Relaxed structures from a DFT study of a free-standing (001) film of 6 cation layers cut from polar orthorhombic (Pca21) ZrO2; polar axis c, 1×2 cell, with 1 × (O²⁻ added on the positive face and O²⁻ taken off on the negative face) per 53 Å² cell

They can include metastable forms, forms that only their symmetry keeps from distorting, and reference structures, such as a clean host or a free molecule. Many lattices were held, and may come from another functional. Learned potentials proposed many of the starting structures, and made any amorphous part.

A film (48 O and 24 Zr atoms), relaxed in r2SCAN+rVV10:
72
Lattice="5.0622 0 0 0 10.5463 0 0 0 29.1" pbc="T T F"
O 2.224 6.646 7.003
O 0.527 3.507 7.463
O 0.061 8.752 7.631
O 4.434 0.936 7.893
Zr 1.251 5.292 8.126
Zr 3.51 7.635 8.175
O 4.454 5.909 8.312
Zr 0.891 10.355 8.399
Zr 4.151 2.797 8.581
O 2.66 4.047 9.28
O 2.563 9.229 9.265
O 2.19 1.39 9.361
O 2.112 6.596 9.577
O 0.232 4.373 10.061
O 0.28 9.934 10.249
O 4.619 1.984 10.389
O 4.486 7.43 10.366
Zr 3.701 5.546 10.643
Zr 3.494 0.195 10.656
Zr 1.451 2.856 10.756
Zr 1.279 8.071 10.822
O 2.774 4.044 11.909
O 2.682 9.311 11.931
O 2.287 1.367 11.98
O 2.301 6.655 12.044
O 4.698 5.921 12.603
O 4.606 0.612 12.689
O 0.468 3.294 12.689
O 0.416 8.555 12.746
Zr 3.773 2.454 13.233
Zr 1.373 5.107 13.282
Zr 3.707 7.717 13.257
Zr 1.314 10.395 13.289
O 2.342 1.257 14.519
O 2.79 3.882 14.503
O 2.753 9.151 14.497
O 2.354 6.503 14.564
O 4.722 1.963 15.115
O 0.419 4.618 15.171
O 4.677 7.227 15.187
O 0.41 9.872 15.184
Zr 3.715 0.193 15.758
Zr 1.418 2.807 15.788
Zr 3.731 5.407 15.828
Zr 1.359 8.071 15.771
O 2.73 9.304 17.024
O 2.378 1.399 17.078
O 2.761 4.042 17.055
O 2.321 6.674 17.096
O 4.733 0.657 17.611
O 0.404 3.337 17.61
O 0.382 8.566 17.703
O 4.681 5.981 17.839
Zr 3.653 7.8 18.249
Zr 1.357 10.391 18.332
Zr 3.861 2.4 18.414
Zr 1.377 5.054 18.37
O 2.801 3.825 19.531
O 2.755 9.173 19.521
O 2.396 1.197 19.592
O 2.423 6.564 19.728
O 0.41 4.47 20.15
O 4.846 1.873 20.243
O 0.309 9.752 20.222
Zr 3.779 5.329 20.813
Zr 1.418 8.192 20.879
Zr 3.519 0.12 20.988
Zr 1.651 2.785 20.952
O 4.839 7.043 21.147
O 2.627 4.346 22.008
O 2.581 1.477 22.097
O 2.59 9.178 22.072

A film (48 O and 24 Zr atoms), relaxed in r2SCAN+rVV10:
72
Lattice="5.0622 0 0 0 10.5463 0 0 0 29.3" pbc="T T F"
O 2.891 1.264 7.01
O 2.564 8.726 7.013
O 4.796 6.333 7.508
O 0.318 3.383 7.686
Zr 1.856 10.308 7.932
Zr 3.89 7.963 8.244
O 0.002 9.622 8.165
Zr 3.719 2.443 8.319
Zr 0.98 5.134 8.397
O 2.662 3.951 9.244
O 2.308 6.602 9.284
O 2.29 1.251 9.502
O 2.707 9.262 9.566
O 4.675 1.837 10.057
O 0.253 4.602 10.178
O 4.659 7.276 10.197
Zr 1.333 2.718 10.723
Zr 3.53 5.517 10.727
Zr 1.322 8.138 10.82
Zr 3.655 0.146 10.914
O 0.472 9.964 11.001
O 2.612 4.011 11.903
O 2.251 1.385 12.039
O 2.189 6.616 11.953
O 2.772 9.189 12.102
O 0.26 3.23 12.552
O 4.497 5.881 12.637
O 4.446 0.657 12.893
O 0.397 8.349 12.936
Zr 1.19 5.05 13.239
Zr 1.165 10.285 13.248
Zr 3.595 2.486 13.354
Zr 3.595 7.684 13.374
O 2.519 3.848 14.521
O 2.174 6.443 14.53
O 2.083 1.213 14.604
O 2.571 9.12 14.584
O 0.163 4.535 15.055
O 0.179 9.819 15.141
O 4.455 1.993 15.225
O 4.449 7.199 15.348
Zr 3.524 0.144 15.784
Zr 3.53 5.346 15.825
Zr 1.166 8.088 15.8
Zr 1.187 2.758 15.865
O 2.522 4.025 17.037
O 2.105 6.616 17.061
O 2.533 9.297 17.105
O 2.192 1.381 17.289
O 4.609 0.585 17.501
O 0.146 3.414 17.601
O 0.246 8.609 17.753
O 4.524 5.964 17.857
Zr 3.509 7.746 18.173
Zr 3.695 2.333 18.413
Zr 1.251 5.081 18.379
Zr 1.135 10.384 18.512
O 2.607 3.83 19.491
O 0.221 1.54 19.597
O 2.301 6.532 19.671
O 3.191 9.128 19.66
O 2.758 1.325 20.154
O 0.237 4.441 20.344
O 0.684 9.562 20.458
Zr 3.489 5.171 20.938
Zr 1.388 2.739 21.018
Zr 4.294 0.32 21.165
Zr 2.303 8.331 21.233
O 3.519 6.889 21.926
O 2.608 3.899 22.106
O 0.253 1.625 22.208
O 3.101 9.729 22.29

A film (48 O and 24 Zr atoms), relaxed in r2SCAN+rVV10:
72
Lattice="5.0622 0 0 0 10.5463 0 0 0 29.7" pbc="T T F"
O 1.444 6.598 7.019
O 4.498 3.956 7.283
O 1.408 9.508 7.27
O 4.247 1.112 7.701
Zr 2.361 7.93 8.088
Zr 0.41 5.39 8.19
Zr 0.661 0.16 8.608
Zr 3.601 2.798 8.592
O 3.912 6.664 8.611
O 1.967 4.128 9.144
O 2.013 1.499 9.529
O 1.457 6.829 9.652
O 2.115 9.333 9.749
O 4.567 4.372 9.942
O 4.69 9.642 10.034
O 4.533 1.819 10.163
Zr 3.057 5.75 10.519
Zr 3.213 0.256 10.922
Zr 1.022 3.023 10.851
Zr 0.839 8.297 11.159
O 4.194 7.136 11.359
O 2.294 4.331 11.799
O 2.093 1.635 12.236
O 1.851 6.752 12.26
O 2.3 9.478 12.26
O 4.521 0.695 12.502
O 5.02 3.603 12.563
O 0.035 8.811 13.035
Zr 3.355 7.775 13.371
Zr 3.651 2.388 13.48
Zr 1.127 5.104 13.51
Zr 1.03 10.499 13.769
O 4.475 6.177 13.939
O 2.549 3.896 14.44
O 5.011 1.538 14.761
O 2.693 9.156 14.808
O 2.143 6.577 14.887
O 2.465 1.257 15.052
O 0.144 4.164 15.245
O 0.307 9.585 15.536
Zr 3.646 5.391 15.822
Zr 3.814 0.189 16.225
Zr 1.249 2.74 16.16
Zr 1.526 8.099 16.313
O 4.934 6.836 16.64
O 2.725 3.949 17.007
O 0.217 1.252 17.227
O 3.072 9.133 17.401
O 2.563 6.476 17.5
O 2.876 1.102 17.936
O 0.349 3.674 17.865
O 0.728 8.78 18.225
Zr 4.149 7.479 18.524
Zr 1.731 4.932 18.716
Zr 4.398 2.21 18.896
Zr 2.038 10.09 19.137
O 0.108 6.02 19.38
O 3.02 3.648 19.657
O 0.749 1.023 19.834
O 3.637 8.937 20
O 2.698 6.341 20.139
O 0.508 3.671 20.529
O 3.329 1.099 20.596
O 1.247 9.217 20.994
Zr 4.075 5.025 21.099
Zr 1.941 2.482 21.368
Zr 2.848 7.984 21.65
Zr 4.854 10.542 21.573
O 3.025 3.815 22.295
O 4.185 6.617 22.261
O 0.819 1.339 22.542
O 3.678 9.405 22.681
